First-principles data

Ti2CN (I4_1/amd, no. 141), Ca substitutional on Ti, an ordered alloy; PBEsol on r2SCAN geometries (remark: not checked against measurements); solution energy (against bulk Ca and bulk Ti) 3.69 eV
a-SiO2 after densification, reaction Si-O + HCl → Si-Cl + H-O of one molecule with one Si-O bond, at one 1.62 Å bond picked as typical, with the attacked Si bonded to 4 O, and the leaving O to 2 Si at an angle of 137° to the bond; PBE0-D3(BJ) on r2SCAN+rVV10 geometries (remark: the glass is a bond-switching model); calculated gap of the cell at Γ (before the molecule comes) 8.19 eV; calculated gap of the cell at Γ (with the molecule beside it, before it reacts) 7.39 eV; calculated gap of the cell at Γ (in the product) 7.58 eV
amorphous In-Ga-Zn-O (In:Ga:Zn = 4:1:1), O atom (bonded to 3 In; 2.45 Å from the defect) at an O vacancy holding one H (charge -1; as H on metal; the missing O was bonded to 3 In; nearest metals In at 1.4 Å, In at 2.2 Å, In at 2.6 Å, In at 3.6 Å and Ga at 3.8 Å); r²SCAN (remark: not checked against measurements; a learned potential made the glass; metals trap two of the electrons, and in HSE06 such forms are almost never as stable as charge +1; includes a lasting rearrangement of the glass; without the cell's charged background, about 0.2 eV higher per unit of positive charge; with the core hole its sign may differ); initial-state O 1s binding-energy shift (relative to its element's mean in the defect-free film) -0.88 eV; initial-state O 1s binding-energy shift (relative to the same atom without the defect) -0.31 eV
wet-chemical oxidation of the Si-C bond of Si(OH)2F-CH3 (low-k organosilicate cluster model) by aqueous CH3CO3H, 3 further explicit waters, etchant at 1 mol/L, multistep oxidation; r2SCAN-D4/SMD//B3LYP-D4 (remark: this method missed its lab check); Gibbs energy of the reactant complex relative to the separated reactants (25 °C) 10.7 kJ/mol; Gibbs energy of the intermediate relative to the separated reactants (adduct, 25 °C) 50.7 kJ/mol; Gibbs energy of the second transition state relative to the separated reactants (C-O forms, Si-C breaks and O-O breaks, 25 °C) 85.0 kJ/mol; Gibbs energy of the product complex relative to the separated reactants (25 °C) -315.8 kJ/mol
indium gallium oxide (amorphous, 1 In per 5 Ga), O atom (neighbours Ga at 1.81 Å (which has 4 O), Ga at 1.84 Å (4 O), Ga at 2.04 Å (3 O); 2.94 Å from the defect) at an O vacancy (charge 0; the missing O was bonded to 4 Ga; nearest metals Ga at 1.5 Å, Ga at 2.0 Å, Ga at 2.3 Å, Ga at 2.4 Å and Ga at 3.3 Å), 1 eV broadening, energy scale calibrated to ZnO's measured peak; r2SCAN with half a core hole (remark: not checked against measurements; a learned potential made the glass); peak cross-section of the O K-edge absorption (1st of 3 peaks) 1.25 Mb; peak cross-section of the O K-edge absorption (2nd of 3 peaks) 0.95 Mb; peak cross-section of the O K-edge absorption (3rd of 3 peaks) 0.49 Mb
a bilayer of SnSSe (S-Sn-Se from the bottom) on SnSSe (Se-Sn-S from the bottom) in AcB CaB stacking, sites lettered from the bottom, anions in capitals; rev-vdW-DF2 with spin-orbit coupling (remark: not checked against measurements); calculated band gap 0.61 eV
Si dangling bond (backed by two Si and one O) with added Br near the interface of SiO2 on Si0.75Ge0.25(001) strained to Si, 0.8 Å into the Si0.75Ge0.25 from interface 2; HISS (remark: one site in one model; the site was built around H, so may be tight; a lower structure may be missing; not checked against measurements); passivation reaction energy (negative if exothermic) exchanging atoms with Br2 molecules (Fermi level at mid-gap of Si0.75Ge0.25) -0.41 eV; passivation reaction energy (negative if exothermic) from HBr, releasing 1/2 H2 (Fermi level at mid-gap of Si0.75Ge0.25) 0.16 eV
InP (F-43m, no. 216), Sn substituting for In at the In core of a 30° Shockley partial, Burgers vector 1/6⟨112⟩, line along ⟨110⟩, glide plane (111), core structure: glide set, with its core atoms paired along the line, one defect per 16.7 Å of line; HSE06 on r2SCAN geometries (remark: not checked against measurements); most stable charge state (at the core, Fermi level 65% of the way up the gap) 1 e; most stable charge state (in the bulk, Fermi level 65% of the way up the gap) 1 e